Calculated properties

Within CCSD(T)//ωB97X-D3(BJ), the gas-phase ion-pair formation e⁻ + Hdmap → CH3CH(CH2)OH⁻ + NMe2⁺ (rearranged) + e⁻ (parent molecule: 1-dimethylamino-2-propanol) (remark: not checked against measurements) is found to have a thermodynamic threshold (T = 0 K) of 8.57 eV.
the gas-phase dissociative electron attachment e⁻ + InCl3(OMe2) → InCl3⁻ + Me2O was studied in CCSD(T)//ωB97X-D3(BJ) (remark: not checked against measurements), where its thermodynamic threshold (T = 0 K) equals -1.32 eV.
Within CCSD(T)//ωB97X-D3(BJ), the gas-phase dissociative electron attachment e⁻ + GaMe2(tBu) → GaMe(tBu) + CH3⁻ (remark: not checked against measurements) is found to have a thermodynamic threshold (T = 0 K) of 3.16 eV.
the gas-phase dissociative electron attachment e⁻ + SeCl(OtBu) → Se(OtBu) + Cl⁻ was studied in CCSD(T)//ωB97X-D3(BJ) (remark: not checked against measurements), where its thermodynamic threshold (T = 0 K) equals -0.91 eV.
Within PBE0-D3(BJ)//ωB97X-D3(BJ), the GeH3⁻ channel of dissociative electron attachment to gaseous GeH3(hmds), with loss of neutral hmds (hmds: bis(trimethylsilyl)amido) (remark: not checked against measurements) is found to have a thermodynamic threshold (T = 0 K) of 2.08 eV.
Within PBE0-D3(BJ)//ωB97X-D3(BJ), the gas-phase dissociative ionization e⁻ + TiCl3(dmp) → TiCl2(dmp) + Cl⁺ + 2 e⁻ (dmp: 3-dimethylaminopropyl) (remark: not checked against measurements) is found to have a thermodynamic threshold (T = 0 K) of 16.53 eV.
the gas-phase dissociative electron attachment e⁻ + MgCl(NEtMe) → MgCl⁻ + NEtMe was studied in ωB97M-V//ωB97X-D3(BJ) (remark: not checked against measurements), where its thermodynamic threshold (T = 0 K) equals 1.34 eV.
Within B2GP-PLYP-D3(BJ)//ωB97X-D3(BJ), the gas-phase dissociative ionization e⁻ + In(NH2)(NHtBu)2 → In(NH2)(NHtBu)⁺ + NHtBu + 2 e⁻ (remark: not checked against measurements) is found to have a thermodynamic threshold (T = 0 K) of 9.07 eV.
Within ωB97M-V//ωB97X-D3(BJ), the gas-phase dissociative ionization e⁻ + MgCp(iPr) → Mg(iPr)⁺ + Cp + 2 e⁻ (remark: not checked against measurements) is found to have a thermodynamic threshold (T = 0 K) of 9.86 eV.
the gas-phase ion-pair formation e⁻ + Zr(vinyl)(NMe2)3 → Zr(NMe2)3⁺ + C2H3⁻ + e⁻ was studied in r2SCAN-D4//ωB97X-D3(BJ) (remark: not checked against measurements), where its thermodynamic threshold (T = 0 K) equals 7.99 eV.
Within CCSD(T)//ωB97X-D3(BJ), the gas-phase ion-pair formation e⁻ + GeH3(NEt2) → GeH2(NEt2)⁺ + H⁻ + e⁻ (remark: not checked against measurements) is found to have a thermodynamic threshold (T = 0 K) of 8.89 eV.
the gas-phase dissociative electron attachment e⁻ + Zr(NMe2)3(SMe) → Zr(NMe2)2(SMe) + NMe2⁻ was studied in B2GP-PLYP-D3(BJ)//ωB97X-D3(BJ) (remark: not checked against measurements), where its thermodynamic threshold (T = 0 K) equals 3.51 eV.